DFT results

Calculations on Ti3CoPt2Si3 (P3m1) with HSE06 yield a calculated E_gap of 0.0 eV.

Calculations on ZrAu7 (Fm-3m) with PET-OMat-S (machine-learned potential) yield a formation energy from the elements of -0.1 eV/atom.